## RbBiO3 in Cmcm
hybrid DFT (HSE06) results
net magnetic moment μ: 0.00 Bohr magnetons per atom

## Hg3Ag2Ge3S6 in I-4m2
r2SCAN+rVV10 results
ratio of the two largest principal plasma energies (smaller/larger): 1
solar absorptance of a flat surface: 56 %
light transmittance τv of a layer of thickness 200 nm under daylight illumination: 0.00 %
localised surface plasmon Q factor (−ε1/ε2) for 555 nm light: 0.00
reflectivity R(λ = 555 nm): 26 %
ΔR between polarizations at 555 nm: 6 points

## Co2ZnS4(100) slab in Fd-3m, no spin
DFT (r2SCAN) results
E_surf: 0.96 J/m²

## Mn2Si in P-62m, start: PBEsol
G₀W₀@PBEsol results
τe at 2 eV (G₀W₀, PBEsol starting point): 3.1 fs
electron IMFP at 2 eV from PBEsol-based G0W0: 0.4 nm
G0W0/PBEsol hot-hole lifetime at 2 eV: 2.5 fs
PBEsol+G₀W₀ inelastic mean free path (IMFP) of 2 eV holes: 0.3 nm
electron IMFP at 5 eV from PBEsol-based G0W0: 0.5 nm
ratio of majority-spin to minority-spin electron inelastic mean free paths at 2 eV (G0W0 on PBEsol): 13.8

## Mg6LuKSe4S4 in P-3m1
hybrid DFT (HSE06) results
theoretical E_gap: 2.95 eV

## SrAg2TiS4 in I-42m
DFT (r2SCAN) results
mass density: 4.34 g/cm3
energy of cohesion: 4.20 eV per atom

## Y3C2 in P-3m1
DFT (r2SCAN) results
net magnetic moment μ: 0.00 Bohr magnetons per atom

## Be5Sb2SiTe4 in P-4m2
r2SCAN+rVV10 results
net magnetic moment μ: 0.00 Bohr magnetons per atom

## AlMg2F7(40-1) slab in C2/m
DFT (r2SCAN) results
E_surf: 0.38 J/m²

## SnZnN2 in P-4m2
hybrid DFT (HSE06) results
theoretical E_gap: 1.17 eV

## TaMg2Cu3O6(13-1) slab in C2/m
DFT (r2SCAN) results
E_surf: 0.97 J/m²

## Ni4ZrScB4C2(001) slab in P4/mmm, no spin
DFT (r2SCAN) results
E_surf: 1.99 J/m²

## NiMgF6 in R-3
DFT (r2SCAN) results
net magnetic moment μ: 0.00 Bohr magnetons per atom

## Mo2W4Hg3Se12 in C2/m
hybrid DFT (HSE06) results
theoretical direct gap Eg^dir: 0.96 eV

## V2PdCa2O8 in P-1
hybrid DFT (HSE06) results
theoretical E_gap: 3.40 eV

## Pd4LiO5 in P2/m
DFT (r2SCAN) results
net magnetic moment μ: 0.00 Bohr magnetons per atom

## LaNa2O2 in P-3m1
r2SCAN+rVV10 results
E_form: -2.27 eV per atom

## GaLaBa2TeSe4(001) slab in Ima2
DFT (r2SCAN) results
E_surf: 0.43 J/m²

## PdRh2Si(011) slab in Pnma
DFT (r2SCAN) results
E_vac − EF: 4.87 eV

## β-NaFeO2-type GaLiS2
hybrid DFT (HSE06) results
E_form: -1.16 eV per atom

## ZnSe2O5(110) slab in Pbcn
r2SCAN+rVV10 results
E_surf: 0.55 J/m²

## C40 TaSi2(10-12) slab
r2SCAN+rVV10 results
E_surf: 2.54 J/m²

## AuIr2HfMg2 in P4/mmm
DFT (PBEsol) results
volume: 16.4 Å³ per atom

## Bi2Sn3Au3Pt2Sc5 in Imm2, temperature: 300, bands: hse06, carriers: holes, doping: 19
AMSET without the carriers' screening of phonons (r2SCAN's bands fitted to HSE06's, with spin-orbit coupling) results
p-type carrier mobility at 300 K computed with AMSET: 634 cm2/V·s
second-best-axis μp at 300 K computed with AMSET: 623 cm2/V·s
relative contribution of polar optical phonons to hole scattering in the pure crystal at 300 K: 91 %
1/τ_POP (holes, pure crystal, 300 K): 6.6 per ps
hole mobility at p = 10¹⁹ cm⁻³ and 300 K (AMSET): 300 cm2/V·s
AMSET-predicted p-type electrical conductivity at a carrier density of 10¹⁹ cm⁻³ and T = 300 K: 481 S/cm